Calculated properties

clean NiSi(010) (Pnma setting, b the shortest axis), surface Ni atom (bonded to 4 Si, and to W of the adsorbate; 0.1 Å above the adsorbate-free surface's top heavy atom) beside intact adsorbed W(NtBu)2(NMe2)2, 0.44 nm⁻² coverage / r2SCAN on r2SCAN+rVV10 geometries (remark: the thin slab distorts; the surface is metastable, as it has a lower form; partly dissociated, with a bond stretched by over 18%) / atoms-in-molecules (AIM) charge on Ni in the ground state: -0.66 e / Ni Bader charge (core-hole state, incl. hole charge): -0.29 e
interstitial Ni in amorphous Al3O3N, q = -1, ensemble mean over amorphous models, lowest-energy site in each / DFT (r2SCAN) (remark: a learned potential made the glass) / Ni Bader charge: -0.46 e / total spin moment M_tot: 1 μ_B
interstitial Ni in amorphous ZrO2, q = 0, cell-to-cell mean / DFT (r2SCAN) (remark: a learned potential made the glass) / Q_Bader(Ni) at the saddle point of the migration path: 0.34 e / total magnetic moment at the transition state of migration: 0.0 μ_B / nearest-neighbor distance of Ni at the transition state of migration: 1.87 angstrom / E_strain of the glass (transition state of migration): 1.12 eV
amorphous BN (sp²-bonded) containing one interstitial Ni atom, q = +1, ensemble mean over amorphous models, lowest-energy site in each / DFT (r2SCAN) (remark: the glass is a bond-switching model) / Ni Bader charge: 0.71 e / total spin moment M_tot: 1 μ_B
dipalladium silicide (P-62m, No. 189), Ni diffusion by exchange with a vacancy, replacing palladium, with a palladium-site vacancy as its partner / DFT (r2SCAN) / QB(Ni, TS) from Bader charge analysis: -0.04 e / transition-state nickel magnetic moment: 0 μ_B / V_rel (saddle point): -0.9 Å³ / minimum Ni-Si distance at the transition state: 2.35 angstrom / minimum Ni-Pd distance at the transition state: 2.67 angstrom
hafnium diboride (P6/mmm, No. 191), Ni interstitial migration / DFT (r2SCAN) / QB(Ni, TS) from Bader charge analysis: -0.58 e / transition-state nickel magnetic moment: 0 μ_B / V_rel (saddle point): 17.3 Å³ / minimum Ni-B distance at the transition state: 1.93 angstrom / minimum Ni-Hf distance at the transition state: 2.04 angstrom
iridium (Fm-3m, No. 225), (111) cleavage through a layer of substitutional Ni on Ir sites, 1 Ni per 4 primitive in-plane unit cells (planar density 3.91 × 10¹⁴ cm⁻²), electrically neutral cell, cleaved between layers initially 2.22 Å apart, Ni on the relaxed fracture surface / DFT (r2SCAN) (remark: r2SCAN probably overstates the clean faces' magnetism) / net Bader charge of nickel: 0.40 e / shortest nickel-iridium distance: 2.674 angstrom / height of nickel relative to the outermost substrate atom: 0.02 angstrom / Ni site moment, m(Ni): 1.00 μ_B
bare Ni(111), surface Ni atom (bonded to H and 9 Ni; level with the adsorbate-free surface's top heavy atom; one of 4 alike) beside the adsorbed product of the step H2 → H* + H* (H2 dissociates at a bond to H), coverage 1.20 per nm² / r2SCAN on r2SCAN+rVV10 geometries (remark: the product may have lower forms) / atoms-in-molecules (AIM) charge on Ni in the ground state: 0.04 e / Ni Bader charge (core-hole state, incl. hole charge): 0.20 e / local spin moment ms(Ni) in the ground state: 0.62 μ_B / m_spin at the Ni site (core hole present): -0.04 μ_B